Task: estimate the PBEsol result for vacancies created by randomly removing C atoms in cubic titanium carbide (Fm-3m) (concentration 6% on the carbon sublattice, 2.9 per 100 sites overall).
Answer: typical distance from C to the nearest C 3.02 Å, typical distance from C to the nearest Ti 2.12 Å and typical distance from Ti to the nearest Ti 2.98 Å